First-principles data

- ordered Cs2.5Rb0.5Bi (P-6m2): r2SCAN+rVV10 field gradient Vzz (Rb) 7.62 ×10²¹ V/m², field gradient's asymmetry (Rb) 0.00, quadrupole coupling size (Rb) 24.6 MHz, highest NQR line (Rb) 12.3 MHz